PdSeO₃ (P2₁/m), Pdᵢ center; r²SCAN+rVV10 with HSE06 band edges; photoluminescence linewidth at 300 K for recombination of a conduction-band electron with the defect in charge state +1: 0.38 eV
Ba₂IrIn (Cm); r²SCAN+rVV10; total magnetic moment per atom: 0.08 Bohr magnetons per atom
CdGa₄As₄Se (R3m), Va_Cd center; DD-RSH-CAM (remark: further charges may be stable); ε(−/2−) − E_v: 0.62 eV; E_c − ε(−/2−): 0.67 eV
Ba₆As₃P(001) surface (P2₁/c), terminated by half a layer of Ba₂As₂ over 2 Ba, from the bulk band edges; HSE06; electron affinity (EA): 1.60 eV
MgO (Fm-3m), F on O's site next to interstitial H; r²SCAN; ε(2+/0) − E_v: 2.87 eV
Mo₂NCl₇(101̄) surface (P1̄), terminated by half a layer of N over 2 Cl, 2 Cl, MoCl₂, Mo, 2 Cl, Mo, MoCl₂, 2 Cl, 2 Cl, 2 N, 2 Cl, 2 Cl, MoCl₂ and Mo, from the bulk band edges; HSE06; electron affinity (EA): 6.03 eV
IrSbP (P21/c), P vacancy, in the growth that favours it most; r²SCAN with HSE06 band edges (remark: further charges may be stable); formation energy at the VBM for charge state 0: 2.63 eV; formation energy at the VBM for charge state -1: 2.73 eV
Sr₄Se₃S (R3̄m), N_Se center, 6c position, (x, y, z) = (0, 0, 0.25), growth chemical potentials minimizing the defect's E_form; r²SCAN+rVV10 with HSE06 band edges; formation energy at the VBM for charge state +1: 1.16 eV; formation energy at the VBM for charge state 0: 1.65 eV; formation energy at the VBM for charge state -1: 3.05 eV
AuInO₂(112̄0) surface (R3̄m), terminated by AuInO₂ over AuInO₂; r²SCAN; direction-averaged surface stress (tensile positive): 0.8 N/m
Au₀.₇₄₆Al₀.₂₅₄ (Fm3̄m), disordered solid solution; r²SCAN (remark: The cell didn't keep the structure that is given, since its atoms lie 0.47 Å (rms) from their sites, so its values are those of a distorted form); V/N: 17.3 Å³ per atom
ZnO, Br migration by the interstitial mechanism, wurtzite, charge +1; r²SCAN (remark: In r2SCAN a form with the displaced host atom further from the guest, or the host further rearranged, lies up to 0.2 eV below the lowest compact form; this method missed its lab check); E_m in the (0 0 1) plane: 0.54 eV
CaGaO(BO3) (Ccc2), Be on B's site; r²SCAN with HSE06 band edges; number of unpaired electrons (q = +2): 1; number of unpaired electrons (q = +1): 0.00; number of unpaired electrons (q = 0): 1; number of unpaired electrons (q = -1): 0.00
La₂Ni₂SbAs(101̄2) surface (P6̄m2), terminated by NiSb over La; r²SCAN; electron work function: 3.40 eV
KH₃Se₂O₈ (P2₁/c), Liᵢ center, equilibrated with the crystal's decomposition phases; r²SCAN with HSE06 band edges (remark: further charges may be stable); ΔH_f (E_F = E_VBM + E_g/2): 1.26 eV
wolframite-type MnMoO₄(001) surface, terminated by O over O, from the bulk band edges; HSE06; electron affinity (EA): 5.05 eV
Ca2Sb2S5 (P21/c), Sb on S's site, site 4e at 0.12 0.19 0.06; HSE06; ε(2+/+) − E_v: 0.08 eV; E_c − ε(2+/+): 2.06 eV; ε(+/0) − E_v: 0.62 eV; E_c − ε(+/0): 1.52 eV; ε(0/−) − E_v: 0.91 eV; E_c − ε(0/−): 1.23 eV